Computed values

Within HISS + transition-state theory with a kT/h prefactor, the oxygen vacancy near the interface between nitrided SiO2 and the polar faces of 4H-SiC (0.4 Å into the amorphous SiO2 from interface 1, the Si face, (0001), of 4H-SiC against nitrided SiO2, total charge 0, reaction: Si-Si + H2 → Si-H + H-Si) (remark: one path at one site in one model; may include a change elsewhere in the stack; not checked against measurements) is found to have a log10 of the ZPE-corrected forward rate constant in s⁻¹ at 125 °C of -12.6, a log10 of the ZPE-corrected forward rate constant in s⁻¹ at 400 °C of -2.0, a log10(k_reverse [s⁻¹]) at 125 °C, incl. ZPE of -16.8 and a log10(k_reverse [s⁻¹]) at 400 °C, incl. ZPE of -4.4. Within r2SCAN + transition-state theory with a kT/h prefactor, a Si dangling bond (backed by two Si and one Ge, a model of the Pb1 centre) near the interface of SiO2 on Si0.75Ge0.25(001) coherently strained to Si (1.0 Å into the Si0.75Ge0.25 from interface 1, total charge -1, reaction: Si-H + H in a bond of the channel → bare Si + H2) (remark: one path at one site in one model; the bonds that change differ from those named; the reactants have a lower arrangement; the same calculation in HSE06 missed its lab check) is found to have a log10 of the ZPE-corrected forward rate constant in s⁻¹ at 125 °C of 0.3 and a log10 of the ZPE-corrected forward rate constant in s⁻¹ at 400 °C of 5.7. Within LC-ωPBE + transition-state theory with a kT/h prefactor, a Si dangling bond (backed by three Si, a model of the Pb1 centre) near the interface of Si4O5N2 on (001) silicon (1.0 Å into the Si from interface 2, total charge 0, reaction: Si• + H2 → Si-H + H) (remark: one path at one site in one model; the released atom ends up bonded, not free; the same calculation in HSE06 missed its lab check) is found to have a log10 of the ZPE-corrected forward rate constant in s⁻¹ at 125 °C of 0.2, a log10 of the ZPE-corrected forward rate constant in s⁻¹ at 400 °C of 5.6, a log10(k_reverse [s⁻¹]) at 125 °C, incl. ZPE of 6.8 and a log10(k_reverse [s⁻¹]) at 400 °C, incl. ZPE of 9.5. an O vacancy near the interface in HfO2/SiO2/Si(001) (1.1 Å into the amorphous HfO2 from interface 2, the first interface of SiO2 with HfO2, total charge +1, reaction: H in the O vacancy → the vacancy + H on a nearby anion) was studied in r2SCAN + transition-state theory with a kT/h prefactor (remark: one path at one site in one model; not checked against measurements), where its log10 of the ZPE-corrected forward rate constant in s⁻¹ at 125 °C equals -27.3 and its log10 of the ZPE-corrected forward rate constant in s⁻¹ at 400 °C equals -10.7. oxygen vacancy (V_O) close to the interface between amorphous SiO2 and amorphous InGaZnO4 (model 2) (5.4 Å into the amorphous SiO2 from interface 1, total charge 0, reaction: Si-Si + HF → Si-F + H-Si) was studied in r2SCAN + transition-state theory with a kT/h prefactor (remark: one path at one site in one model; not checked against measurements), where its log10 of the ZPE-corrected forward rate constant in s⁻¹ at 125 °C equals -10.1, its log10 of the ZPE-corrected forward rate constant in s⁻¹ at 400 °C equals -0.5, its log10(k_reverse [s⁻¹]) at 125 °C, incl. ZPE equals -21.8 and its log10(k_reverse [s⁻¹]) at 400 °C, incl. ZPE equals -7.4. A Si dangling bond (backed by three Si, a centre of the Pb family) near the interface of Si2N2O on (001) silicon (0.8 Å into the Si from interface 1, total charge +1, reaction: Si-H + H on an anion → bare Si + H2) was studied in r2SCAN + transition-state theory with a kT/h prefactor (remark: one path at one site in one model; the same calculation in HSE06 missed its lab check), where its log10 of the ZPE-corrected forward rate constant in s⁻¹ at 125 °C equals 9.0, its log10 of the ZPE-corrected forward rate constant in s⁻¹ at 400 °C equals 10.8, its log10(k_reverse [s⁻¹]) at 125 °C, incl. ZPE equals 8.4 and its log10(k_reverse [s⁻¹]) at 400 °C, incl. ZPE equals 10.5. Within r2SCAN+rVV10 + transition-state theory with a kT/h prefactor, a Si DB with three O nearest neighbours near the Si(001)/SiO2 interface (model #3) (3.6 Å into the amorphous SiO2 from interface 2, total charge 0, reaction: Si• + H2O → Si-OH + H) (remark: one path at one site in one model; the released atom ends up bonded, not free; not checked against measurements) is found to have a log10 of the ZPE-corrected forward rate constant in s⁻¹ at 125 °C of 3.5 and a log10 of the ZPE-corrected forward rate constant in s⁻¹ at 400 °C of 7.6. near-interfacial V_O in an amorphous HfO2/InGaZn4O7 bilayer, both layers amorphous (5.4 Å into the amorphous HfO2 from interface 1, total charge +1, reaction: H in the O vacancy → the vacancy + H on a nearby anion) was studied in r2SCAN + transition-state theory with a kT/h prefactor (remark: one path at one site in one model; not checked against measurements), where its log10 of the ZPE-corrected forward rate constant in s⁻¹ at 125 °C equals -15.0, its log10 of the ZPE-corrected forward rate constant in s⁻¹ at 400 °C equals -3.4, its log10(k_reverse [s⁻¹]) at 125 °C, incl. ZPE equals 10.3 and its log10(k_reverse [s⁻¹]) at 400 °C, incl. ZPE equals 11.6.